Calculated properties

crystal & space group & functional & remark & result \\
\hline
tetragonal Sr$_{2}$LuRuO$_{6}$ & P4/mmm & r2SCAN & not the ground state & net spin moment 0.3 μB/atom \\
orthorhombic BaEr$_{2}$MnO$_{5}$ & Immm & PET-OMat-S (machine-learned potential) & - & min. optical phonon freq. at Γ (imag. as negative) -51.24 cm⁻¹ \\